Computed values

Crystal; Symmetry; Method; Result
GaMo4S8; R3m; r²SCAN; "EFG V_zz (Ga) 0.63 ×10²¹ V/m²; η of the EFG at Ga 0.00; magnitude of the Ga quadrupole coupling constant 2.59 MHz; Ga NQR frequency ν_NQR (highest line) 1.30 MHz"
Rb2CuAuBr2Cl4; I4/mmm; r²SCAN+rVV10; "EFG V_zz (Cl) 25.7 ×10²¹ V/m²; η of the EFG at Cl 0.04; magnitude of the Cl quadrupole coupling constant 50.8 MHz; Cl NQR frequency ν_NQR (highest line) 25.4 MHz"
barium lanthanum silver sulfide (BaLaAgS3); Pnma; r²SCAN+rVV10; "EFG V_zz (La) 3.83 ×10²¹ V/m²; η of the EFG at La 0.14; magnitude of the La quadrupole coupling constant 19.1 MHz; La NQR frequency ν_NQR (highest line) 4.08 MHz"
AgIn2SbO6; R3; r²SCAN; "EFG V_zz (Ag) 13.2 ×10²¹ V/m²; η of the EFG at Ag 0.00; EFG V_zz (Sb) 1.65 ×10²¹ V/m²; η of the EFG at Sb 0.00; magnitude of the Sb quadrupole coupling constant 21.6 MHz; Sb NQR frequency ν_NQR (highest line) 6.48 MHz"
strontium rhodium antimonide (SrRh2Sb2); C2/m; r²SCAN; "EFG V_zz (Sr) -5.92 ×10²¹ V/m²; η of the EFG at Sr 0.59; magnitude of the Sr quadrupole coupling constant 43.6 MHz; Sr NQR frequency ν_NQR (highest line) 7.06 MHz; EFG V_zz (Rh) 3.75 ×10²¹ V/m²; η of the EFG at Rh 0.59"
Nb8Pd; I4/mmm; r²SCAN; "EFG V_zz (Pd) 8.40 ×10²¹ V/m²; η of the EFG at Pd 0.00; magnitude of the Pd quadrupole coupling constant 134 MHz; Pd NQR frequency ν_NQR (highest line) 40.2 MHz"
C16H14N2O3S; P-1; r²SCAN+rVV10; "EFG V_zz (S) 7.86 ×10²¹ V/m²; η of the EFG at S 0.14; magnitude of the S quadrupole coupling constant 13.2 MHz; S NQR frequency ν_NQR (highest line) 6.62 MHz"
barium palladium silicide (BaPd2Si4); I4/mmm; r²SCAN; "EFG V_zz (Ba) -5.91 ×10²¹ V/m²; η of the EFG at Ba 0.00; magnitude of the Ba quadrupole coupling constant 33.7 MHz; Ba NQR frequency ν_NQR (highest line) 16.9 MHz; EFG V_zz (Pd) -0.22 ×10²¹ V/m²; η of the EFG at Pd 0.00"
hafnium zirconium niobium nitride (Hf3Zr2NbN6); C2/m; r²SCAN; "EFG V_zz (Zr) -1.41 ×10²¹ V/m²; η of the EFG at Zr 0.09; magnitude of the Zr quadrupole coupling constant 5.98 MHz; Zr NQR frequency ν_NQR (highest line) 1.79 MHz; EFG V_zz (Nb) -0.51 ×10²¹ V/m²; η of the EFG at Nb 0.24"
lutetium palladium telluride (Lu7Pd2Te2); Imm2; r²SCAN; "EFG V_zz (Pd) 10.5 ×10²¹ V/m²; η of the EFG at Pd 0.35; magnitude of the Pd quadrupole coupling constant 167 MHz; Pd NQR frequency ν_NQR (highest line) 49.0 MHz"
C2H6BaN8O4; C2/c; r²SCAN+rVV10; "EFG V_zz (Ba) -3.82 ×10²¹ V/m²; η of the EFG at Ba 0.40; magnitude of the Ba quadrupole coupling constant 21.8 MHz; Ba NQR frequency ν_NQR (highest line) 11.2 MHz; EFG V_zz (C) 1.52 ×10²¹ V/m²; η of the EFG at C 0.88"
Ca4C3S; P1; r²SCAN; "EFG V_zz (S) 0.78 ×10²¹ V/m²; η of the EFG at S 0.79; magnitude of the S quadrupole coupling constant 1.31 MHz; S NQR frequency ν_NQR (highest line) 0.718 MHz"